{"formula": "AlCu", "sg": "R-3m, no. 166", "xc": "AM05", "in-plane ρλ product [10⁻¹⁶ Ω m²]": 6.916, "ρ0 × λ (∥ c) [10⁻¹⁶ Ω m²]": 10.23}
{"formula": "tungsten", "case": "+2% (111) biaxial strain, out-of-plane dimension fixed", "xc": "PBE", "in-plane ρλ product [10⁻¹⁶ Ω m²]": 8.743, "ρ0 × λ (∥ c) [10⁻¹⁶ Ω m²]": 8.571}
{"formula": "TaVC", "sg": "P3m1, no. 156", "xc": "r2SCAN", "in-plane ρλ product [10⁻¹⁶ Ω m²]": 24.33, "ρ0 × λ (∥ c) [10⁻¹⁶ Ω m²]": 20.79}
{"formula": "IrAg", "sg": "P-6m2", "xc": "r2SCAN", "in-plane ρλ product [10⁻¹⁶ Ω m²]": 6.237, "ρ0 × λ (∥ c) [10⁻¹⁶ Ω m²]": 43.59}
{"formula": "hexagonal close-packed osmium", "xc": "PBEsol", "in-plane ρλ product [10⁻¹⁶ Ω m²]": 6.388, "ρ0 × λ (∥ c) [10⁻¹⁶ Ω m²]": 4.314}
{"formula": "NbMoRhAl", "sg": "P4mm", "xc": "PBEsol", "in-plane ρλ product [10⁻¹⁶ Ω m²]": 8.576, "ρ0 × λ (∥ c) [10⁻¹⁶ Ω m²]": 15.12}
{"formula": "Nb", "sg": "Im-3m", "case": "-1.5% biaxial strain in the (001) plane", "xc": "PBE", "in-plane ρλ product [10⁻¹⁶ Ω m²]": 3.752, "ρ0 × λ (∥ c) [10⁻¹⁶ Ω m²]": 3.868}
{"formula": "hcp Sc", "sg": "P63/mmc", "case": "-4.5% uniaxial strain along [0001], other dimensions held", "xc": "r2SCAN", "in-plane ρλ product [10⁻¹⁶ Ω m²]": 14.07, "ρ0 × λ (∥ c) [10⁻¹⁶ Ω m²]": 5.063, "strain energy [meV/atom]": 16.84, "uniaxial stress (tension positive) [GPa]": -4.944}
{"formula": "Ti2In", "sg": "I4/mmm", "case": "on the lattice of Ti2Cd", "xc": "r2SCAN", "in-plane ρλ product [10⁻¹⁶ Ω m²]": 7.540, "ρ0 × λ (∥ c) [10⁻¹⁶ Ω m²]": 15.67}
{"formula": "AlP2", "sg": "P6/mmm, no. 191", "xc": "r2SCAN", "in-plane ρλ product [10⁻¹⁶ Ω m²]": 4.802, "ρ0 × λ (∥ c) [10⁻¹⁶ Ω m²]": 8.610}
{"formula": "delta-titanium hydride", "case": "+2% (001) biaxial strain, out-of-plane dimension fixed", "xc": "PBE", "in-plane ρλ product [10⁻¹⁶ Ω m²]": 11.65, "ρ0 × λ (∥ c) [10⁻¹⁶ Ω m²]": 13.34, "strain energy [meV/atom]": 4.382, "average in-plane stress (σxx + σyy)/2 (tensile > 0) [GPa]": 5.067}
{"formula": "In", "sg": "I4/mmm", "case": "at 1.5 GPa", "xc": "PBE", "in-plane ρλ product [10⁻¹⁶ Ω m²]": 7.003, "ρ0 × λ (∥ c) [10⁻¹⁶ Ω m²]": 7.692}